Calculated properties

Q: What does HSE06-D3(BJ)//r²SCAN+rVV10 give for the reaction O-H* + Hf(MeCp)2Me(OMe) → O-Hf(MeCp)Me(OMe)* + MeCpH (first ligand exchange) on α-cristobalite SiO$_{2}$(101) surface with a single-silanol density of 4.9 nm⁻² (1.63 nm² cell) (remark: not checked against measurements)?
A: The adsorption energy before reaction (negative if bound) is -1.28 eV, the ΔE$_{rxn}$ from the separated reactants to the separated products is -0.74 eV, the reaction energy at the most stable site found, from separated reactants to separated products is -1.05 eV, the pre-desorption reaction energy, from separated reactants to adsorbed products is -0.88 eV and the energy of desorption of the gaseous product is 0.14 eV.

Task: estimate the rev-vdW-DF2//r²SCAN+rVV10 result for the reaction Si-H* + Ir(acac)3 → Si-Ir(acac)2* + Hacac (ligand exchange on a hydrogen-ended surface) on Si(100)-(2×1)-H with singly H-terminated dimer atoms (1.18 nm² cell) (remark: not checked against measurements; a structure isn't fully relaxed).
Answer: adsorption energy before reaction (negative if bound) -0.64 eV, ΔE$_{rxn}$ from the separated reactants to the separated products 0.66 eV, reaction energy at the most stable site found, from separated reactants to separated products -0.26 eV and pre-desorption reaction energy, from separated reactants to adsorbed products -0.18 eV